Sc8In2AlGa (#44) / HSE06 / heat of formation: -0.45 eV per atom
BeZn4Se3Te2 (Imm2) / LDA (remark: doubtful: it includes the strain energy of another functional's geometry) / heat of formation: -0.52 eV per atom
Sr2B4SnPbS12 (P-1) / PBEsol / heat of formation: -0.66 eV per atom
Mg9Si5 (P63/m) / LDA (remark: doubtful: it includes the strain energy of another functional's geometry) / heat of formation: -0.14 eV per atom